RuNiCu4 (space group P4/mmm) | PBEsol | lattice constant a: 2.522 Å | lattice constant c: 10.89 Å | density: 9.924 g/cm³ | mean distance to the nearest neighbour: 2.495 Å | mean distance from Ru to its 12 nearest neighbours: 2.600 Å
pyrite-type PbO2 (space group Pa-3), zinc incorporated on the lead sublattice (ZnPb), 1 in every 8 substituted | r2SCAN | lattice constant a: 5.326 Å | mean distance from the doped site to its 6 nearest neighbours: 2.112 Å | change in volume per atom: -2.229 %
orthorhombic BeGeN2 (space group Pna21) | HSE06 | lattice constant a: 5.137 Å | lattice constant b: 5.893 Å | lattice constant c: 4.823 Å | density: 4.989 g/cm³ | mean distance to the nearest neighbour: 1.778 Å | shortest distance between two atoms: 1.755 Å
trigonal InGa3Se2S2 (space group P-3m1), aluminum incorporated on the gallium sublattice (AlGa) (next to 1 Ga and 3 Se), 1 in every 18 substituted | r2SCAN+D3(BJ) | lattice constant a: 3.725 Å | lattice constant c: 32.18 Å | mean distance from the doped site to its 4 nearest neighbours: 2.433 Å | change in volume per atom: 0.056 %
hexagonal LaAg2Al3 (space group P6/mmm) | r2SCAN | lattice constant a: 5.600 Å | lattice constant c: 4.384 Å
monoclinic Mg8Au2Cu4AlGa (space group P2/m) | PBEsol (remark: doubtful: the k-mesh, or the interpolation on it, may be too coarse) | lattice constant a: 7.900 Å | lattice constant b: 4.500 Å | lattice constant c: 7.911 Å | β of the conventional cell: 110.4 °
cubic CsLi3Ta4S12 (space group Im-3) | HSE06 | lattice constant a: 9.235 Å | density: 5.322 g/cm³ | mean distance to the nearest neighbour: 2.489 Å | mean distance from Ta to its 6 nearest neighbours: 2.435 Å
tetragonal LaRuGe3 (space group I4mm), arsenic incorporated on the germanium sublattice (AsGe) (5-fold site), 1 in every 15 substituted | r2SCAN | lattice constant a: 4.429 Å | lattice constant c: 10.20 Å | mean distance from the doped site to its nearest neighbour: 2.357 Å | change in volume per atom: 0.300 %
hexagonal NdAgSn (space group P63mc) | PBEsol | lattice constant a: 4.742 Å | lattice constant c: 7.562 Å | density: 8.363 g/cm³ | mean distance to the nearest neighbour: 2.912 Å | shortest distance between two atoms: 2.800 Å
LaCuGa (space group P31m), Mg substituting for Cu (next to 3 Ga and 6 La), 1 in 18 | r2SCAN | lattice constant a: 7.180 Å | lattice constant c: 4.231 Å | mean distance from the doped site to its 9 nearest neighbours: 3.055 Å | change in volume per atom: 1.002 %
L12 Ni3Si, rhenium incorporated on the silicon sublattice (ReSi), 25% Re-doped | r2SCAN | lattice constant a: 3.497 Å | mean distance from the doped site to its 12 nearest neighbours: 2.480 Å | change in volume per atom: 2.871 %
orthorhombic MoPt2Si3 (space group Pmc21), nickel incorporated on the platinum sublattice (NiPt) (10-fold site), 1 in every 8 substituted | r2SCAN | lattice constant a: 3.470 Å | lattice constant b: 9.162 Å | lattice constant c: 5.476 Å | mean distance from the doped site to its 10 nearest neighbours: 2.613 Å | change in volume per atom: -1.408 %